When the Ti–vacancy complex (TiMg–VMg) in magnesium oxide (charge +1, spin 1/2, about Cs symmetry, nucleus: Mg with 6 O at 2.01 to 2.23 Å, 2.23 Å from the atom with the most spin) is calculated with HSE06 (remark: HSE06, which gave the structure, may spread the hole too far), the ²⁵Mg nuclear quadrupole coupling constant is 5.86 MHz, the EFG asymmetry parameter η is 0.01, the site spin magnetisation (Voronoi-cell integration) is 0.007 electrons, the atomic s spin population ρs (PAW sphere) is -0.002 electrons, the net p-electron spin within the atom's projector augmented-wave sphere is 0.001 electrons and the d contribution to the site's PAW-sphere spin magnetisation is 0.002 electrons.

We ran r²SCAN on a Ru dopant on a Si site (RuSi) in orthorhombic titanium disilicide [Cmcm] (most stable of the symmetry-inequivalent sites) and found that its Bader charge on Ru is -1.00 e, its magnetic moment on the Ru atom is 0 Bohr magnetons, its relaxation volume is 2.6 Å^3, its minimum Ru-Si distance is 2.47 Å and its minimum Ru-Ti distance is 2.59 Å.